Computed values

r2SCAN on HSE06 geometries run on 4H-SiC, vacant C site next to vanadium replacing Si, 4H polytype, charge -2, spin 1/2, on the hexagonal site of C and the quasi-cubic site of Si, about Cs symmetry, nucleus: Si with 4 C at 1.84 to 1.92 Å, 3.26 Å from the atom with the most spin, mean of 2 alike (remark: the isotropic part lacks core polarization) finished: isotropic hyperfine interaction with the ²⁹Si nucleus = -21.5 MHz, axial component b of the ²⁹Si hyperfine tensor (A∥ = a + 2b) = -0.85 MHz